transition-state theory on optB88-vdW//r²SCAN+rVV10 (no better than guessing on published processes) predicts that the initial uptake of (2,4-dimethylpentadienyl)(ethylcyclopentadienyl)ruthenium after the inhibitor butylphosphonic acid (100 Pa; a full layer wherever it stays) on bare Ru(0001) versus methylated amorphous SiO2 (a model of SiOCH), with 2.8 Si-CH3 and 1.4 OH per nm² (precursor at 10 Pa) (remark: r2SCAN+rVV10 missed its lab check on sticking probabilities; first steps on ideal surfaces, not a film's selectivity; one patch of a glass that a learned potential made; the slab may have a lower form; this approach missed its lab check on selectivity; uptake on Ru(0001) may be too low; uptake on SiOCH is rough) has an orders of magnitude by which uptake on Ru(0001) is faster than on SiOCH at 150 °C of -66.9 and an orders of magnitude by which uptake on Ru(0001) is faster than on SiOCH at 250 °C of -54.0.